According to ωB97M-V//PBE0-D3(BJ), gaseous Ir(allyl)(cod) (cod: 1,5-cyclooctadiene) has a multiplicity of the most stable spin state of 1.
According to ωB97M-V//ωB97X-D3(BJ), gaseous GaEt2⁻ (anion of: diethylgallium) has a GS spin multiplicity of 1.
At the ωB97M-V//ωB97X-D3(BJ) level, gaseous MoCl3(NH2)⁺ (cation of: amidotrichloromolybdenum) shows a GS spin multiplicity of 2.
According to ωB97M-V//ωB97X-D3(BJ), gaseous MoFCl2 (name: dichlorofluoromolybdenum) has a GS spin multiplicity of 4.
According to ωB97M-V//ωB97X-D3(BJ), gaseous RhH(NH2)Cl3 (remark: a species has a lower, rearranged form) has a GS spin multiplicity of 3.
At the ωB97M-V//ωB97X-D3(BJ) level, gaseous Co(allyl)(CO)2⁺ (cation of: (allyl)dicarbonylcobalt) shows a GS spin multiplicity of 2.
At the ωB97M-V//ωB97X-D3(BJ) level, gaseous FeCl2⁻ (anion of: iron dichloride) shows a GS spin multiplicity of 4.
According to ωB97M-V//ωB97X-D3(BJ), gaseous Mo(C4H6)(CO)2⁻ (anion of: (butadiene)dicarbonylmolybdenum) has a GS spin multiplicity of 2.
According to ωB97M-V//ωB97X-D3(BJ), gaseous CoFCl2 (name: dichlorofluorocobalt) has a GS spin multiplicity of 5.
According to ωB97M-V//PBE0-D3(BJ), gaseous MoI2 has a multiplicity of the most stable spin state of 5.
According to ωB97M-V//ωB97X-D3(BJ), gaseous NiF(dmamp)⁺ (cation of: (1-dimethylamino-2-methyl-2-propoxo)fluoronickel) has a GS spin multiplicity of 2.
At the ωB97M-V//ωB97X-D3(BJ) level, gaseous SOBr⁺ (cation of: bromooxosulfur) shows a GS spin multiplicity of 1.
According to ωB97M-V//ωB97X-D3(BJ), gaseous W(CH3CH(CH3)O)Cl4 has a GS spin multiplicity of 2.
At the ωB97M-V//ωB97X-D3(BJ) level, gaseous MoOCl(OEt)⁺ (cation of: chloro(ethoxo)oxomolybdenum) shows a GS spin multiplicity of 2.
At the ωB97M-V//PBE0-D3(BJ) level, gaseous Mn(CF3)(CO)5 shows a multiplicity of the most stable spin state of 1.
At the ωB97M-V//ωB97X-D3(BJ) level, gaseous CoMe(CO)2⁺ (cation of: dicarbonyl(methyl)cobalt) (remark: a ground state's spin is unsure) shows a GS spin multiplicity of 2.